DFT results

[r²SCAN+rVV10] Ba8Sb4H2O [I4/mmm]: Δa/a (%) per 1% ΔV/V = 0.33, percent c-axis strain at 1% volumetric strain = 0.33
[r2SCAN] CuZrGeAs [P4/nmm]: Δa/a (%) per 1% ΔV/V = 0.29, percent c-axis strain at 1% volumetric strain = 0.42
[r2SCAN] SrWO₄ (strontium tungstate) [P4/nbm]: Δa/a (%) per 1% ΔV/V = 0.46, percent c-axis strain at 1% volumetric strain = 0.07
[r2SCAN] hexagonal GaYO₃ [P6₃cm]: Δa/a (%) per 1% ΔV/V = 0.43, percent c-axis strain at 1% volumetric strain = 0.14
[r²SCAN+rVV10] Ge₂As₂Te₅ [P3̄m1]: Δa/a (%) per 1% ΔV/V = 0.17, percent c-axis strain at 1% volumetric strain = 0.66
[r2SCAN] ordered Hf₀.₇₅Ti₀.₂₅O₂ [P1̄]: Δa/a (%) per 1% ΔV/V = 0.39, relative change in lattice constant b (%) for a volume expansion of 1% = 0.55, percent c-axis strain at 1% volumetric strain = 0.06
[r2SCAN] Ru₃Ti₂Sb₂ [R3m]: Δa/a (%) per 1% ΔV/V = 0.32, percent c-axis strain at 1% volumetric strain = 0.36
[r2SCAN] VSe (vanadium monoselenide) [P6₃/mmc]: Δa/a (%) per 1% ΔV/V = 0.37, percent c-axis strain at 1% volumetric strain = 0.26